tetragonal CaPb (P4/mmm) was studied in PET-OMAD-S (machine-learned potential) (remark: doubtful: the cell and its end members may not have kept one structure), where its mixing energy relative to Ca and Pb in the Fm-3m structure equals -572.4 meV/atom. Within DFT-r2SCAN, cubic Ca<sub>3</sub>Pb (Pm-3m) (remark: doubtful: it includes the strain energy of another functional's geometry) is found to have a mixing energy relative to Ca and Pb in the Fm-3m structure of -491.3 meV/atom.